Calculated properties

Within r2SCAN+U, brownmillerite-type Sr2MnGaO5 (evaluated at temperature T = 600 K) is found to have a median phonon MFP for thermal transport of 13 nm, a median group velocity of heat-carrying phonons of 3.2 km s⁻¹ and a median phonon scattering time for heat-carrying modes of 3.3 ps.